DFT results

Compound & Case & Functional & Result \\
\hline
H-covered InN(000-1) & reaction GaH(g) + H* → GaH2* (insertion in a surface bond) at a surface N atom, H on three top atoms in four, 1.30 nm² cell & r2SCAN+rVV10 & product-state bond length of the newly formed Ga–N bond 2.07 angstrom; product-state bond length of the newly formed Ga–H bond 1.57 angstrom \\
α-cristobalite SiO2(101) with 4.9 single silanols per nm² & reaction O-GaMe2* + MeNH2 → O-GaMe(NHMe)* + CH4 (co-reactant's ligand exchange; following O-H* + GaMe3 → O-GaMe2* + CH4; the grafted Ga is bonded to one O and one OH of the surface), 1.63 nm² cell & r2SCAN+rVV10 & product bond length r(Ga–N) for the newly formed bond 1.84 angstrom; product bond length r(H–O) for the newly formed bond 1.00 angstrom \\